First-principles data

Crystal  Space group  Case  Functional  Remark  Result
isolated neutral Y–Te atom pair  -  lowest electronic state found, classical scattering, repulsive part of the potential, Y projectile on a stationary Te target, lab-frame energy  scalar-relativistic r2SCAN  not checked against measurements  −(1/N)(dE/dx)_n at E = 170 eV 466 eV Å²; −(1/N)(dE/dx)_n at E = 509 eV 856 eV Å²; −(1/N)(dE/dx)_n at E = 1697 eV 1550 eV Å²; −(1/N)(dE/dx)_n at E = 5090 eV 2470 eV Å²
α-Al2O3(0001) (hydroxylated, bridging OH: 15.3 nm⁻²)  -  loss peak (mostly the O-H stretch of OH bonded to two Al) in the infrared difference spectrum (after less before, reacting groups only, field normal to the surface, 20 cm-1 line width) of the step O-H* + Hf(MeCp)2Me(OMe) → O-Hf(MeCp)2(OMe)* + CH4, lateral cell size 1.4 nm²  r2SCAN+rVV10  such values missed their lab check in r2SCAN+rVV10; the product may have lower forms  harmonic frequency 3865 cm-1
surface reaction HBr_ads + O_ads → OH_ads + Br_ads on Mo(321)  -  -  harmonic transition-state theory on rev-vdW-DF2  this method missed its lab check on barriers  common logarithm of the rate constant of the forward reaction in s⁻¹ per site, at 200 °C and unit coverages 11.4; common logarithm of the rate constant of the forward reaction in s⁻¹ per site, at 300 °C and unit coverages 11.7; common logarithm of the rate constant of the forward reaction in s⁻¹ per site, at 400 °C and unit coverages 11.8; log10 kb (s⁻¹ per site, unit coverages) at 300 °C -4.2
diffusion of the interstitial N along the Σ5 (210)[001] symmetric tilt grain boundary in L12 Al3Sc  -  -  DFT-PBEsol  not checked against measurements  migration energy along [001] 0.85 eV; migration energy along [1-20] 0.93 eV; lowest-direction migration energy relative to bulk -0.25 eV; migration barrier in the easiest direction minus the bulk's, plus the segregation energy -0.88 eV
La monovacancy on C15 Al2La(111) with La termination  -  unreconstructed surface  RPBE  the same calculation in r2SCAN missed its lab check on pure metals' adatoms; another, rearranged cut of this plane is lower; this ideal face wouldn't be stable in equilibrium  diffusion barrier Em 0.63 eV
an isolated pair of neutral Li and Kr atoms  -  lowest electronic state found, relative to the separate atoms  scalar-relativistic r2SCAN  not checked against measurements  V(r = 0.8 Å) 69.74 eV; V(r = 0.9 Å) 48.59 eV; V(r = 1 Å) 34.33 eV; V(r = 1.1 Å) 24.20 eV; V(r = 1.2 Å) 16.94 eV; V(r = 1.3 Å) 11.76 eV
gaseous SiH2BrI  -  -  ωB97X-D3(BJ)  -  dipole moment μ 1.02 D
amorphous In-Ga oxide (In:Ga = 1:1)  -  O atom (bonded to 3 In and 1 Ga; 3.72 Å from the defect) at interstitial H (charge +1; as a hydroxyl; nearest metals Ga at 2.4 Å, Ga at 2.5 Å, In at 2.5 Å, In at 2.6 Å and Ga at 3.1 Å)  HSE06 on r2SCAN geometries  such values missed their lab check; a learned potential made the glass  ¹⁷O NMR quadrupolar coupling parameter C_Q -1.70 MHz
amorphous ternary oxide containing indium and zinc in a mole ratio of 1 to 1  -  Zn atom (bonded to 4 O; 2.58 Å from the defect) at an O vacancy holding two H (charge +2; as one H on metal and a hydroxyl; the missing O was bonded to 4 In; nearest metals In at 2.0 Å, In at 2.1 Å, In at 2.4 Å, In at 2.6 Å and In at 3.5 Å)  DFT-r2SCAN  such values missed their lab check; a learned potential made the glass  C_Q(⁶⁷Zn) -21.6 MHz; asymmetry parameter of the nuclear quadrupole interaction 0.78
isolated Cu adatom on Ru(0001) with 25% In in the top layer  -  -  DFT-PBEsol  the added element's arrangement is assumed  nearest-neighbour distance to Ru at the saddle point for the most facile hop 2.33 Å; zTS − z_top(clean) for the lowest-barrier hop 1.51 Å; net atomic charge from Bader analysis at the saddle of the easiest hop 0.02 e; size of the adatom's Hirshfeld spin moment at the activated state of the easiest hop 0.00 μ_B
*SiCl2(CH3)2 → *SiCl(CH3)2 + *Cl over W(110)  -  -  harmonic transition-state theory on rev-vdW-DF2  this method missed its lab check on barriers  log10 k_fwd (s⁻¹) at 200 °C 8.1; log10 k_fwd (s⁻¹) at 300 °C 8.8; log10 k_fwd (s⁻¹) at 400 °C 9.3; log10 kb (s⁻¹ per site, unit coverages) at 300 °C -7.2; log10 of the reactive sticking probability at 300 °C -1.9
a-HfO2 (6.7 OH/nm²)  -  reaction [C6H5S]* + HfCl4 → Cl* + [C6H5S]HfCl3 at a full inhibitor layer of benzenethiol (bound by PhSH + OH* → C6H5S* + H2O; 4.2 per nm²), less one molecule per cell,, 1.19 nm² surface unit cell, gas-phase pressure of 10 Pa  transition-state theory on HSE06-D3(BJ)//r2SCAN+rVV10  not checked against measurements; from a constrained structure, not a true saddle; in the adsorbed product the ligand only bridges to the surface; one patch of a glass that a learned potential made; the products lie above the transition state; with estimated vibrations  lg(k_rev/s⁻¹), T = 250 °C 10.4
reaction Rh(acac)(CO)2* → Rh(acac)(CO)* + CO* on Rh(211)  -  acac: acetylacetonate  harmonic transition-state theory on RPBE//rev-vdW-DF2  -  log10 k_fwd (s⁻¹) at 200 °C 12.3; log10 k_fwd (s⁻¹) at 300 °C 12.5; log10 k_fwd (s⁻¹) at 400 °C 12.6; log10 kb (s⁻¹ per site, unit coverages) at 300 °C 8.5; log10 of the reactive sticking probability at 300 °C 0.0
orthorhombic K3Au5Pb  #74  r2SCAN-relaxed structure, a < c < b  DFT-PBEsol  -  average Fermi velocity 5.84 ×10⁵ m/s
anatase TiO2 co-doped with 4 Al and 4 Sb on Ti sites per 8 formula units  -  space group P2/c, lowest-energy configuration sampled, fully relaxed at zero pressure, a ≤ b in the parent anatase frame, single domain, strain held fixed, 0 K  DFT-PBEsol  the same calculation in r2SCAN+rVV10 missed its lab check  orientationally averaged static dielectric constant 9.35; εa(0) 9.78; static dielectric tensor component εbb 9.78; static εr along c 8.48
CHCHCCHCHC* fragmentation step giving CHCCHCHC* + CH* on an Co(0001) slab  -  -  RPBE//rev-vdW-DF2  -  forward activation barrier from the adsorbed reactant 0.92 eV
C_Si + H near the 4H-SiC/SiO2 interface (polar faces)  -  3.2 Å deep in 4H-SiC, interface 1, Si-face (0001) 4H-SiC/SiO2  DFT-HSE06  one site in one model; the passivant doesn't stay bonded at the defect  net spin moment, q = +1 0.00 μ_B
sulfur vacancy (V_S) close to the interface of single-layer MoS2 with h-BN  -  1.5 Å into the monolayer MoS2 from interface 1, total charge +1, reaction: H in the S vacancy → the vacancy + H on a nearby anion  HSE06+D3(BJ)  one path at one site in one model; may include a change elsewhere in the stack; not checked against measurements  Ea,fwd 1.74 eV; back-reaction barrier, Eb,rev 1.20 eV; reaction energy ΔEr (EFS − EIS) 0.54 eV
Ce-substituted SnO2 (P42/mnm, 3.12% of the Sn sublattice, dopant concentration 8.6×10²⁰ cm⁻³)  -  periodic neutral impurities, r2SCAN lattice of the undoped host  DFT-r2SCAN  not checked against measurements  mean normal strain (εxx + εyy + εzz)/3 on freeing the cell 0.308 %; strain along the c axis if the cell were allowed to relax 0.396 %; linear strain transverse to c on releasing the cell constraint 0.264 %; relative change in lattice parameter per unit dopant concentration 3.57 Å³; theoretical ΔEg from dopant-induced strain only -0.111 eV
SiN(CH3)2* + H* → HN(CH3)2* + Si* step on the Ni/Si-terminated (111) facet of NiSi  -  -  rev-vdW-DF2  this method missed its lab check; the saddle is only one stage's, and another may be higher; a much lower path may exist; DFT didn't follow the whole path  reaction barrier referenced to the separately adsorbed reactants 1.85 eV
gas-phase NbF5(NH3) fragmenting into NbF4(NH3) and atomic fluorine  -  -  ωB97M-V//ωB97X-D3(BJ)  not checked against measurements  BDE at 0 K 5.38 eV
amorphous Si2N2O substrate exposing 1.7 NH2, 3.4 OH and 3.4 NH sites per square nanometer  -  tetrakis(ethylmethylamido)hafnium adsorbed, lateral cell area: 1.18 nm²  r2SCAN+rVV10  crowded by its periodic images; one patch of a glass that a learned potential made; the slab has a lower form  minimum interatomic distance between N of the adsorbed molecule and H of the substrate surface 1.64 Å; maximum Hf-N bond elongation upon adsorption 3 %; Bader charge of the adsorbate 0.13 e
aqueous conversion of [Cu(OH)3(H2O)]⁻ (square planar, doublet) to [Cu(OH)3]⁻ (T-shaped, doublet)  -  mass-balanced with liquid-phase water  LC-ωPBE-D3(BJ)/SMD//B3LYP-D4 with no outer waters  not checked against measurements  change in standard Gibbs free energy at 25 °C -4.7 kJ/mol
α-cristobalite SiO2(101) with 4.9 single silanols per nm²  -  C atom (in a molecule with no bond to the surface; bonded to H, O and C) of intact adsorbed butanal, coverage 0.61 per nm²  r2SCAN on r2SCAN+rVV10 geometries  at best metastable, as a reacted form is lower; less sure, as electrons probably drifted into a level that the hole pulls down  Bader charge on core-ionised C, counting the hole's positive charge -0.03 e; core-hole-induced increase in the adsorbate's Bader electron count (overestimates CT) 0.14
substitutional Ti on Al sites at the θ-CuAl2 (101)[010] symmetric tilt boundary  -  4.34 at/nm² of solute  r2SCAN + Landauer transport  this method missed its lab check on pure metals' clean boundaries; a lower structure of the clean boundary exists; may not be converged  RA_doped − RA_clean 0.657 fΩ m²; area-normalized resistance 1.33 fΩ m²; electron reflection coefficient R (mean) 56.5 %; Landauer G/A 0.4259 ×10¹⁵ S/m²
wurtzite AlN with 8.33% Mg and 8.33% Zr on the cation sublattice  -  (0001) monodomain film, in-plane biaxial strain 0%, a single quasi-random Al40Mg4Zr4N48 configuration  DFT (LDA)  not checked against measurements  elastic stiffness constant C11 345 GPa; elastic stiffness constant C12 146 GPa; elastic stiffness constant C13 122 GPa; elastic stiffness constant C33 288 GPa; elastic stiffness constant C44 102 GPa
zinc-blende CdS  F-43m  interstitial Cr  DD-RSH-CAM  a lower state may be missing; this method missed its lab check on levels  0–0 transition energy for hole capture starting from charge state +1 1.72 eV; relaxation energy E_rel (hole capture, initial charge +1) 0.57 eV; ⟨ħω⟩ (h⁺ capture, initial q = +1) 31 meV; HR factor S, lower limit (h⁺ capture, charge state +1) 18.3; ΔEb (classical, nonradiative hole capture, q = +1) 0.59 eV; vertical emission energy for radiative hole capture by the +1 state 1.15 eV
TaN(001)/m-HfO2(001)/TaN(001) MIM structure  -  O atom (bonded to 2 Hf at 1.98 to 2.19 Å and 1 Ta at 2.09 Å; 3.0 Å from the defect's centre; 2.0 Å into the monoclinic HfO2(001) from the electrode's outer plane) at O on N's site (in the electrode's outer plane) in a stack  DFT-r2SCAN  one small model of the interface; the stack has a lower, rebuilt form  O Bader charge (ground state) -1.33 e; screening charge (electrons gained) on the core-hole atom in bands within roughly 1 eV of EF 0.00
β-Si3N4(0001) surface terminated with 6.0 NH2 and 6.0 NH per nm²  -  gain peak (mostly the N-H stretch of hydrogen-bonded NH bonded to two Si) in the infrared difference spectrum (after less before, reacting groups only, field normal to the surface, 20 cm-1 line width) of the step N-H* + SiH3(NiPr2) → N-SiH3* + HNiPr2, lateral cell size 1.5 nm²  r2SCAN+rVV10  not checked against measurements; the product may have lower forms  IR intensity gained per cell (single-line equivalent at equal height) 23 km/mol
SiF3CH3 adsorbed on Mo/Si-terminated tetragonal MoSi2(110)  -  -  detailed balance with unit sticking on r2SCAN+rVV10//rev-vdW-DF2  the same calculation in rev-vdW-DF2 missed its lab check on binding energies  lg(k_des/s⁻¹) at T = 200 °C 10.9; lg(k_des/s⁻¹) at T = 300 °C 11.7; lg(k_des/s⁻¹) at T = 400 °C 12.2
Σ75 (3 -4 0)/(2 -11 10) asymmetric GB (52.2°) of CsCl-type NiAl with Ni occupying Al sites  -  energetically preferred among the arrangements tried, N_antisite/A = 3.25 nm⁻²  r2SCAN + Landauer transport  this method missed its lab check on pure metals' clean boundaries; includes any change in the boundary's own structure; may depend on the cell's size; may not be converged  RA_doped − RA_clean 0.030 fΩ m²
reaction in water in which peracetic acid oxidizes the Si–Si bond of SiHF2–SiH3 (a molecular model of silicon)  -  stepwise oxidative pathway, 1 M etchant, 3 added explicit waters  PBE0-D3(BJ)/SMD//B3LYP-D4  this method missed its lab check  activation free energy at 25 °C (largest rise from the reactants or any earlier minimum) 43.0 kJ/mol; decadic logarithm of the Eyring–Polanyi rate per bond in s⁻¹ at 25 °C with etchant at 1 mol dm⁻³ 5.3